First-principles data

scandium tellurate (P321) | r2SCAN | mean force-constant self-term for Sc: 233 N/m | mean force-constant self-term for Te: 768 N/m | mean force-constant self-term for O: 232 N/m
FMoO4Tb (P2_1/c, #14) | r2SCAN | mean force-constant self-term for Tb: 223 N/m | mean force-constant self-term for Mo: 946 N/m | mean force-constant self-term for O: 263 N/m | mean force-constant self-term for F: 104 N/m
Co(BF$_4$)F (C2/c) | r2SCAN+U | mean force-constant self-term for Co: 212 N/m | mean force-constant self-term for B: 585 N/m | mean force-constant self-term for F: 208 N/m
C$_4$H$_6$NiO$_6$ (P2$_1$/c) | r2SCAN+U+rVV10 | mean force-constant self-term for Ni: 242 N/m | mean force-constant self-term for H: 229 N/m | mean force-constant self-term for C: 845 N/m | mean force-constant self-term for O: 459 N/m
CaCu5-type SrCu5 (P6/mmm) | r2SCAN | mean force-constant self-term for Sr: 85 N/m | mean force-constant self-term for Cu: 88 N/m
Ca$_2$AlCrO$_5$ (calcium aluminum chromium oxide) (Ima2) | r2SCAN+U | mean force-constant self-term for Ca: 135 N/m | mean force-constant self-term for Al: 446 N/m | mean force-constant self-term for Cr: 382 N/m | mean force-constant self-term for O: 223 N/m
BaAlGe (barium aluminum germanide) (P$\bar{6}$m2) | r2SCAN | mean force-constant self-term for Ba: 59 N/m | mean force-constant self-term for Al: 100 N/m | mean force-constant self-term for Ge: 103 N/m
LBO (lithium triborate) (Pna2$_1$) | r2SCAN | mean force-constant self-term for Li: 55 N/m | mean force-constant self-term for B: 627 N/m | mean force-constant self-term for O: 454 N/m
SrAg(SO$_4$)$_2$ (P$\bar{1}$) | r2SCAN | mean force-constant self-term for Ag: 153 N/m | mean force-constant self-term for Sr: 62 N/m | mean force-constant self-term for S: 1159 N/m | mean force-constant self-term for O: 345 N/m
Zn2Mn(PO4)2 (P21/c) | r2SCAN+U | mean force-constant self-term for Zn: 177 N/m | mean force-constant self-term for Mn: 135 N/m | mean force-constant self-term for P: 1003 N/m | mean force-constant self-term for O: 342 N/m
Hf$_2$ZrC$_2$ (hafnium zirconium carbide) (R$\bar{3}$m) | r2SCAN | mean force-constant self-term for Hf: 231 N/m | mean force-constant self-term for Zr: 273 N/m | mean force-constant self-term for C: 217 N/m
MgFe(CO$_3$)$_2$ (P$\bar{1}$) | r2SCAN+U | mean force-constant self-term for Mg: 154 N/m | mean force-constant self-term for Fe: 153 N/m | mean force-constant self-term for C: 909 N/m | mean force-constant self-term for O: 410 N/m
hexagonal delafossite silver ferrite | r2SCAN+U | mean force-constant self-term for Ag: 135 N/m | mean force-constant self-term for Fe: 226 N/m | mean force-constant self-term for O: 190 N/m
Ba$_2$MgIrO$_6$ (barium magnesium iridium oxide) (Fm$\bar{3}$m) | r2SCAN | mean force-constant self-term for Ba: 114 N/m | mean force-constant self-term for Mg: 126 N/m | mean force-constant self-term for Ir: 741 N/m | mean force-constant self-term for O: 182 N/m
SmCoGe$_2$ (samarium cobalt germanide) (Cmcm) | r2SCAN | mean force-constant self-term for Sm: 102 N/m | mean force-constant self-term for Co: 169 N/m | mean force-constant self-term for Ge: 135 N/m
NiAs-type nickel(II) telluride | r2SCAN | mean force-constant self-term for Ni: 64 N/m | mean force-constant self-term for Te: 107 N/m